According to r2SCAN on HSE06 geometries, Mo on In's site next to N on O's site in bixbyite In2O3 (Ia-3) (charge +1, spin 1/2, on the In site with 6 O at a mean 2.19 Å, about C1 symmetry, nucleus: In with 6 O at 2.12 to 2.27 Å, 3.4 Å from the atom with the most spin) (remark: the isotropic part lacks core polarization) has an isotropic ¹¹⁵In hyperfine coupling a of 260 MHz and an axial ¹¹⁵In hyperfine coupling b (A∥ = a + 2b) of 4.35 MHz.